Calculated properties

a-InGaZnO (In:Ga:Zn = 2:3:1), O atom (bonded to 1 In, 1 Ga and 1 Zn; 3.28 Å from the defect) at an O vacancy (charge 0; the missing O was bonded to 1 In and 2 Ga; nearest metals Ga at 1.5 Å, In at 1.9 Å, Ga at 2.4 Å, Ga at 3.3 Å and Ga at 3.7 Å) / DFT-r2SCAN (remark: not checked against measurements; a learned potential made the glass; with the core hole its sign may differ) / initial-state O 1s binding-energy shift (relative to its element's mean in the defect-free film): 0.09 eV / initial-state O 1s binding-energy shift (relative to the same atom without the defect): -0.10 eV
amorphous gallium zinc oxide with an atomic Ga:Zn ratio of 1:5, O atom (bonded to 3 Zn; to 4 Zn without the defect; 2.67 Å from the defect) at an O vacancy holding one H (charge +1; as H on metal; the missing O was bonded to 4 Zn; nearest metals Zn at 1.9 Å, Zn at 2.0 Å, Zn at 2.0 Å, Zn at 2.4 Å and Zn at 3.1 Å) / DFT-r2SCAN (remark: not checked against measurements; a learned potential made the glass; without the cell's charged background, about 0.2 eV higher per unit of positive charge; with the core hole its sign may differ) / initial-state O 1s binding-energy shift (relative to its element's mean in the defect-free film): 0.10 eV / initial-state O 1s binding-energy shift (relative to the same atom without the defect): -0.06 eV
a-InGaZnO (In:Ga:Zn = 1:4:1), O atom (bonded to 2 Ga and 1 Zn; to 3 Ga without the defect; 2.88 Å from the defect) at an O vacancy holding one H (charge -1; as H on metal; the missing O was bonded to 3 Ga; nearest metals Ga at 1.5 Å, Ga at 2.1 Å, Ga at 2.4 Å, Ga at 3.7 Å and Ga at 3.8 Å) / DFT-r2SCAN (remark: not checked against measurements; a learned potential made the glass; metals trap two of the electrons, and in HSE06 such forms are almost never as stable as charge +1; without the cell's charged background, about 0.2 eV higher per unit of positive charge; with the core hole its sign may differ) / initial-state O 1s binding-energy shift (relative to its element's mean in the defect-free film): -0.39 eV / initial-state O 1s binding-energy shift (relative to the same atom without the defect): 0.11 eV
amorphous indium gallium oxide with an atomic In:Ga ratio of 2:1, O atom (bonded to 3 In and 1 Ga; 3.87 Å from the defect) at interstitial H (charge -1; as H on metal; nearest metals In at 1.8 Å, In at 1.8 Å, Ga at 3.0 Å, Ga at 3.1 Å and In at 3.3 Å) / DFT-r2SCAN (remark: not checked against measurements; a learned potential made the glass; usually not the lowest form at this charge; without the cell's charged background, about 0.2 eV higher per unit of positive charge; with the core hole its sign may differ) / initial-state O 1s binding-energy shift (relative to its element's mean in the defect-free film): -0.28 eV / initial-state O 1s binding-energy shift (relative to the same atom without the defect): 0.14 eV
a-InGaZnO (In:Ga:Zn = 1:3:2), O atom (bonded to 2 Ga and 1 Zn; 3.27 Å from the defect) at interstitial H (charge -1; as a hydroxyl; nearest metals Ga at 2.5 Å, Zn at 2.5 Å, Zn at 2.6 Å, Ga at 2.7 Å and In at 2.9 Å) / DFT-r2SCAN (remark: not checked against measurements; a learned potential made the glass; metals trap two of the electrons, and in HSE06 such forms are almost never as stable as charge +1; includes a lasting rearrangement of the glass; without the cell's charged background, about 0.2 eV higher per unit of positive charge; with the core hole its sign may differ) / initial-state O 1s binding-energy shift (relative to its element's mean in the defect-free film): -0.39 eV / initial-state O 1s binding-energy shift (relative to the same atom without the defect): -0.51 eV
a-InGaZnO (In:Ga:Zn = 4:1:1), O atom (bonded to 2 In, 1 Ga and 1 Zn; 3.74 Å from the defect) at interstitial H (charge +1; as a hydroxyl; nearest metals In at 2.4 Å, In at 2.6 Å, In at 2.7 Å, Ga at 2.8 Å and Ga at 2.8 Å) / DFT-r2SCAN (remark: not checked against measurements; a learned potential made the glass; includes a lasting rearrangement of the glass; without the cell's charged background, about 0.2 eV higher per unit of positive charge; with the core hole its sign may differ) / initial-state O 1s binding-energy shift (relative to its element's mean in the defect-free film): 0.27 eV / initial-state O 1s binding-energy shift (relative to the same atom without the defect): -0.07 eV
a-InGaZnO (In:Ga:Zn = 5:1:6), O atom (neighbours Ga at 1.85 Å (which has 4 O), Zn at 1.94 Å (4 O), In at 2.14 Å (6 O)), defect-free, melt-quenched sample 7 / DFT-r2SCAN (remark: not checked against measurements; a learned potential made the glass) / initial-state O 1s binding-energy shift (relative to its element's mean in the defect-free film): -0.10 eV
amorphous gallium zinc oxide with an atomic Ga:Zn ratio of 5:1, O atom (bonded to 2 Ga and 1 Zn; 3.16 Å from the defect) at interstitial H (charge -1; as H on metal; nearest metals Ga at 1.7 Å, Zn at 1.7 Å, Ga at 3.0 Å, Ga at 3.1 Å and Ga at 3.2 Å) / DFT-r2SCAN (remark: not checked against measurements; a learned potential made the glass; usually not the lowest form at this charge; includes a lasting rearrangement of the glass; without the cell's charged background, about 0.2 eV higher per unit of positive charge; with the core hole its sign may differ) / initial-state O 1s binding-energy shift (relative to its element's mean in the defect-free film): -0.10 eV / initial-state O 1s binding-energy shift (relative to the same atom without the defect): -0.19 eV
amorphous indium gallium oxide with an atomic In:Ga ratio of 1:5, O atom (bonded to 2 In and 2 Ga; 3.54 Å from the defect) at an O vacancy (charge 0; the missing O was bonded to 1 In and 2 Ga; nearest metals Ga at 1.4 Å, In at 1.7 Å, Ga at 2.6 Å, Ga at 3.5 Å and Ga at 3.5 Å) / DFT-r2SCAN (remark: not checked against measurements; a learned potential made the glass; includes a lasting rearrangement of the glass; with the core hole its sign may differ) / initial-state O 1s binding-energy shift (relative to its element's mean in the defect-free film): -0.37 eV / initial-state O 1s binding-energy shift (relative to the same atom without the defect): -0.24 eV
amorphous Ga-Zn oxide (Ga:Zn = 1:1), O atom (bonded to 2 Ga and 2 Zn; 3.14 Å from the defect) at interstitial H (charge -1; as H on metal; nearest metals Zn at 1.7 Å, Zn at 1.7 Å, Ga at 2.6 Å, Ga at 3.0 Å and Zn at 3.4 Å) / DFT-r2SCAN (remark: not checked against measurements; a learned potential made the glass; the structure isn't a minimum in HSE06; usually not the lowest form at this charge; without the cell's charged background, about 0.2 eV higher per unit of positive charge; with the core hole its sign may differ) / initial-state O 1s binding-energy shift (relative to its element's mean in the defect-free film): 0.45 eV / initial-state O 1s binding-energy shift (relative to the same atom without the defect): 0.10 eV
amorphous indium zinc oxide with an atomic In:Zn ratio of 1:1, O atom (neighbours Zn at 1.85 Å (which has 3 O), Zn at 2.01 Å (4 O), Zn at 2.07 Å (4 O), In at 2.09 Å (5 O); 3.67 Å from the defect) at an O vacancy (charge +2; the missing O was bonded to 1 In and 2 Zn; nearest metals Zn at 2.0 Å, In at 2.1 Å, Zn at 2.4 Å, Zn at 3.4 Å and Zn at 3.4 Å) / DFT-r2SCAN (remark: not checked against measurements; a learned potential made the glass; includes a lasting rearrangement of the glass; without the cell's charged background, about 0.2 eV higher per unit of positive charge; with the core hole its sign may differ) / initial-state O 1s binding-energy shift (relative to its element's mean in the defect-free film): 0.59 eV / initial-state O 1s binding-energy shift (relative to the same atom without the defect): 0.51 eV
amorphous indium gallium oxide with an atomic In:Ga ratio of 1:1, O atom (bonded to 1 In and 2 Ga; to 1 In and 3 Ga without the defect; 3.74 Å from the defect) at interstitial H (charge -1; as a hydroxyl; nearest metals In at 2.5 Å, In at 2.5 Å, In at 2.6 Å, In at 2.8 Å and Ga at 3.0 Å) / DFT-r2SCAN (remark: not checked against measurements; a learned potential made the glass; metals trap two of the electrons, and in HSE06 such forms are almost never as stable as charge +1; includes a lasting rearrangement of the glass; without the cell's charged background, about 0.2 eV higher per unit of positive charge; with the core hole its sign may differ) / initial-state O 1s binding-energy shift (relative to its element's mean in the defect-free film): -0.32 eV / initial-state O 1s binding-energy shift (relative to the same atom without the defect): 0.12 eV
In2O3 (amorphous), O atom (bonded to 3 In; 3.66 Å from the defect) at an O vacancy with one H 2.5 Å away (charge -1; as H on metal; the missing O was bonded to 3 In; the metals nearest to the vacant site are In at 1.7 Å, In at 2.0 Å, In at 2.5 Å, In at 3.3 Å and In at 4.0 Å) / DFT-r2SCAN (remark: not checked against measurements; a learned potential made the glass; it may ionize in a larger cell; metals trap two of the electrons, and in HSE06 such forms are almost never as stable as charge +1; without the cell's charged background, about 0.2 eV higher per unit of positive charge; with the core hole its sign may differ) / initial-state O 1s binding-energy shift (relative to its element's mean in the defect-free film): -0.39 eV / initial-state O 1s binding-energy shift (relative to the same atom without the defect): 0.01 eV
amorphous InGaZnO4 quenched at 270 K/ps, O atom (bonded to 1 In, 1 Ga and 1 Zn; 2.16 Å from the defect) at an O vacancy with one H 2.1 Å away (charge -1; as H on metal; the missing O was bonded to 1 Ga and 3 Zn; the metals nearest to the vacant site are Ga at 1.7 Å, Zn at 1.8 Å, Zn at 2.0 Å, Zn at 2.6 Å and Zn at 2.7 Å) / DFT-r2SCAN (remark: not checked against measurements; a learned potential made the glass; it may ionize in a larger cell; metals trap two of the electrons, and in HSE06 such forms are almost never as stable as charge +1; includes a lasting rearrangement of the glass; without the cell's charged background, about 0.2 eV higher per unit of positive charge; with the core hole its sign may differ) / initial-state O 1s binding-energy shift (relative to its element's mean in the defect-free film): -0.33 eV / initial-state O 1s binding-energy shift (relative to the same atom without the defect): 0.29 eV
a-InGaZnO (In:Ga:Zn = 1:1:2), O atom (bonded to 2 In and 1 Ga; 3.34 Å from the defect) at interstitial H (charge -1; as H on metal; nearest metals Zn at 1.7 Å, Ga at 1.7 Å, Zn at 2.6 Å, Ga at 3.2 Å and In at 3.3 Å) / DFT-r2SCAN (remark: not checked against measurements; a learned potential made the glass; usually not the lowest form at this charge; includes a lasting rearrangement of the glass; without the cell's charged background, about 0.2 eV higher per unit of positive charge; with the core hole its sign may differ) / initial-state O 1s binding-energy shift (relative to its element's mean in the defect-free film): 0.09 eV / initial-state O 1s binding-energy shift (relative to the same atom without the defect): 0.12 eV
a-InGaZnO (In:Ga:Zn = 10:1:1), O atom (neighbours In at 2.09 Å (which has 5 O), In at 2.22 Å (6 O), In at 2.24 Å (6 O), In at 2.25 Å (6 O)), defect-free, melt-quenched sample 5 / DFT-r2SCAN (remark: not checked against measurements; a learned potential made the glass) / initial-state O 1s binding-energy shift (relative to its element's mean in the defect-free film): 0.18 eV
Ga2O3 (amorphous), O atom (bonded to 3 Ga; 2.69 Å from the defect) at an O vacancy holding two H (charge 0; as two H on metals; the missing O was bonded to 3 Ga; nearest metals Ga at 1.6 Å, Ga at 2.0 Å, Ga at 2.1 Å, Ga at 3.0 Å and Ga at 3.6 Å) / DFT-r2SCAN (remark: not checked against measurements; a learned potential made the glass; with the core hole its sign may differ) / initial-state O 1s binding-energy shift (relative to its element's mean in the defect-free film): -0.03 eV / initial-state O 1s binding-energy shift (relative to the same atom without the defect): -0.09 eV
amorphous indium gallium oxide with an atomic In:Ga ratio of 1:2, O atom (bonded to 2 In and 2 Ga; 2.64 Å from the defect) at an O vacancy (charge +2; the missing O was bonded to 3 Ga; nearest metals Ga at 1.8 Å, Ga at 2.1 Å, Ga at 2.8 Å, In at 3.1 Å and Ga at 3.5 Å) / DFT-r2SCAN (remark: not checked against measurements; a learned potential made the glass; without the cell's charged background, about 0.2 eV higher per unit of positive charge; with the core hole its sign may differ) / initial-state O 1s binding-energy shift (relative to its element's mean in the defect-free film): -0.08 eV / initial-state O 1s binding-energy shift (relative to the same atom without the defect): 0.21 eV
amorphous In-Ga-Zn oxide (In:Ga:Zn = 3:2:1), O atom (bonded to 3 In; 2.64 Å from the defect) at interstitial H (charge -1; as H on metal; nearest metals Zn at 1.6 Å, In at 1.9 Å, In at 2.8 Å, Ga at 3.1 Å and In at 3.4 Å) / DFT-r2SCAN (remark: not checked against measurements; a learned potential made the glass; usually not the lowest form at this charge; includes a lasting rearrangement of the glass; without the cell's charged background, about 0.2 eV higher per unit of positive charge; with the core hole its sign may differ) / initial-state O 1s binding-energy shift (relative to its element's mean in the defect-free film): -0.46 eV / initial-state O 1s binding-energy shift (relative to the same atom without the defect): -0.09 eV
a-InGaZnO (In:Ga:Zn = 2:1:3), O atom (bonded to 1 In and 3 Zn; 3.05 Å from the defect) at an O vacancy (charge +2; the missing O was bonded to 2 In and 2 Zn; nearest metals Zn at 2.1 Å, In at 2.3 Å, In at 2.3 Å, Zn at 2.4 Å and Zn at 3.5 Å) / DFT-r2SCAN (remark: not checked against measurements; a learned potential made the glass; without the cell's charged background, about 0.2 eV higher per unit of positive charge; with the core hole its sign may differ) / initial-state O 1s binding-energy shift (relative to its element's mean in the defect-free film): 0.36 eV / initial-state O 1s binding-energy shift (relative to the same atom without the defect): 0.15 eV
a-InGaZnO (In:Ga:Zn = 2:1:2), O atom (bonded to 1 In, 1 Ga and 2 Zn; 3.93 Å from the defect) at interstitial H (charge +1; as a hydroxyl; nearest metals Zn at 2.5 Å, Ga at 2.5 Å, Zn at 2.5 Å, In at 2.7 Å and In at 2.7 Å) / DFT-r2SCAN (remark: not checked against measurements; a learned potential made the glass; includes a lasting rearrangement of the glass; without the cell's charged background, about 0.2 eV higher per unit of positive charge; with the core hole its sign may differ) / initial-state O 1s binding-energy shift (relative to its element's mean in the defect-free film): -0.14 eV / initial-state O 1s binding-energy shift (relative to the same atom without the defect): -0.11 eV
amorphous indium zinc oxide with an atomic In:Zn ratio of 1:3, O atom (bonded to 2 In and 1 Zn; 2.60 Å from the defect) at an O vacancy holding one H (charge +1; as H on metal; the missing O was bonded to 3 In and 1 Zn; nearest metals In at 2.0 Å, In at 2.3 Å, Zn at 2.6 Å, In at 2.7 Å and In at 3.6 Å) / DFT-r2SCAN (remark: not checked against measurements; a learned potential made the glass; without the cell's charged background, about 0.2 eV higher per unit of positive charge; with the core hole its sign may differ) / initial-state O 1s binding-energy shift (relative to its element's mean in the defect-free film): -0.41 eV / initial-state O 1s binding-energy shift (relative to the same atom without the defect): 0.05 eV
a-InGaZnO (In:Ga:Zn = 5:1:3), O atom (neighbours In at 2.05 Å (which has 5 O), Zn at 2.05 Å (4 O), Zn at 2.06 Å (4 O), In at 2.16 Å (5 O); 2.5 Å from the defect) at an O vacancy (charge +2; the missing O was bonded to 2 In and 2 Zn; nearest metals In at 2.3 Å, In at 2.5 Å, Zn at 2.5 Å, Zn at 2.7 Å and Zn at 2.8 Å) / DFT-r2SCAN (remark: not checked against measurements; a learned potential made the glass; includes a lasting rearrangement of the glass; without the cell's charged background, about 0.2 eV higher per unit of positive charge; with the core hole its sign may differ) / initial-state O 1s binding-energy shift (relative to its element's mean in the defect-free film): 0.95 eV / initial-state O 1s binding-energy shift (relative to the same atom without the defect): 1.33 eV
amorphous gallium zinc oxide with an atomic Ga:Zn ratio of 2:1, O atom (bonded to 2 Ga and 2 Zn; 3.04 Å from the defect) at an O vacancy (charge 0; the missing O was bonded to 3 Ga; nearest metals Ga at 1.5 Å, Ga at 1.9 Å, Ga at 2.2 Å, Ga at 3.1 Å and Zn at 3.4 Å) / DFT-r2SCAN (remark: not checked against measurements; a learned potential made the glass; includes a lasting rearrangement of the glass; with the core hole its sign may differ) / initial-state O 1s binding-energy shift (relative to its element's mean in the defect-free film): -0.34 eV / initial-state O 1s binding-energy shift (relative to the same atom without the defect): -0.25 eV
amorphous gallium zinc oxide with an atomic Ga:Zn ratio of 1:2, O atom (bonded to 2 Ga and 2 Zn; 3.92 Å from the defect) at an O vacancy holding one H (charge -1; as H on metal; the missing O was bonded to 4 Zn; nearest metals Zn at 1.7 Å, Zn at 2.0 Å, Zn at 2.3 Å, Zn at 2.7 Å and Zn at 3.3 Å) / DFT-r2SCAN (remark: not checked against measurements; a learned potential made the glass; it may ionize in a larger cell; metals trap two of the electrons, and in HSE06 such forms are almost never as stable as charge +1; includes a lasting rearrangement of the glass; without the cell's charged background, about 0.2 eV higher per unit of positive charge; with the core hole its sign may differ) / initial-state O 1s binding-energy shift (relative to its element's mean in the defect-free film): 0.15 eV / initial-state O 1s binding-energy shift (relative to the same atom without the defect): -0.05 eV
a-InGaZnO (In:Ga:Zn = 2:1:1), O atom (bonded to 1 In, 1 Ga and 2 Zn; to 1 In, 1 Ga and 1 Zn without the defect; 3.44 Å from the defect) at interstitial H (charge -1; as a hydroxyl; nearest metals Ga at 2.4 Å, In at 2.5 Å, Ga at 2.7 Å, Zn at 2.7 Å and In at 2.7 Å) / DFT-r2SCAN (remark: not checked against measurements; a learned potential made the glass; metals trap two of the electrons, and in HSE06 such forms are almost never as stable as charge +1; includes a lasting rearrangement of the glass; without the cell's charged background, about 0.2 eV higher per unit of positive charge; with the core hole its sign may differ) / initial-state O 1s binding-energy shift (relative to its element's mean in the defect-free film): -0.17 eV / initial-state O 1s binding-energy shift (relative to the same atom without the defect): -0.10 eV
a-InGaZnO (In:Ga:Zn = 3:1:1), O atom (bonded to 2 In and 2 Ga; 3.02 Å from the defect) at an O vacancy (charge 0; the missing O was bonded to 1 In and 2 Ga; nearest metals In at 1.5 Å, Ga at 1.6 Å, Ga at 2.4 Å, Zn at 2.7 Å and In at 3.4 Å) / DFT-r2SCAN (remark: not checked against measurements; a learned potential made the glass; with the core hole its sign may differ) / initial-state O 1s binding-energy shift (relative to its element's mean in the defect-free film): 0.23 eV / initial-state O 1s binding-energy shift (relative to the same atom without the defect): -0.33 eV
a-InGaZnO (In:Ga:Zn = 1:2:1), O atom (bonded to 1 In, 1 Ga and 2 Zn; 3.38 Å from the defect) at an O vacancy holding one H (charge -1; as H on metal; the missing O was bonded to 1 In, 1 Ga and 1 Zn; nearest metals Ga at 1.6 Å, Zn at 1.7 Å, In at 2.5 Å, Zn at 3.2 Å and Ga at 3.2 Å) / DFT-r2SCAN (remark: not checked against measurements; a learned potential made the glass; metals trap two of the electrons, and in HSE06 such forms are almost never as stable as charge +1; without the cell's charged background, about 0.2 eV higher per unit of positive charge; with the core hole its sign may differ) / initial-state O 1s binding-energy shift (relative to its element's mean in the defect-free film): 0.28 eV / initial-state O 1s binding-energy shift (relative to the same atom without the defect): 0.11 eV
amorphous indium zinc oxide with an atomic In:Zn ratio of 1:2, O atom (neighbours In at 2.05 Å (which has 5 O), Zn at 2.07 Å (5 O), In at 2.07 Å (6 O), Zn at 2.31 Å (4 O); 2.65 Å from the defect) at interstitial H (charge -1; as H on metal; nearest metals Zn at 1.7 Å, Zn at 1.8 Å, In at 2.9 Å, Zn at 3.0 Å and Zn at 3.2 Å) / DFT-r2SCAN (remark: not checked against measurements; a learned potential made the glass; usually not the lowest form at this charge; without the cell's charged background, about 0.2 eV higher per unit of positive charge; with the core hole its sign may differ) / initial-state O 1s binding-energy shift (relative to its element's mean in the defect-free film): -0.09 eV / initial-state O 1s binding-energy shift (relative to the same atom without the defect): -0.54 eV
amorphous In-Ga-Zn oxide (In:Ga:Zn = 1:1:4), O atom (bonded to 1 In, 1 Ga and 1 Zn; 2.79 Å from the defect) at an O vacancy with one H 3.0 Å away (charge -1; as H on metal; the missing O was bonded to 1 In and 2 Zn; the metals nearest to the vacant site are In at 1.5 Å, Zn at 1.7 Å, Zn at 2.6 Å, Ga at 3.1 Å and Zn at 3.1 Å) / DFT-r2SCAN (remark: not checked against measurements; a learned potential made the glass; metals trap two of the electrons, and in HSE06 such forms are almost never as stable as charge +1; without the cell's charged background, about 0.2 eV higher per unit of positive charge; with the core hole its sign may differ) / initial-state O 1s binding-energy shift (relative to its element's mean in the defect-free film): -0.25 eV / initial-state O 1s binding-energy shift (relative to the same atom without the defect): 0.20 eV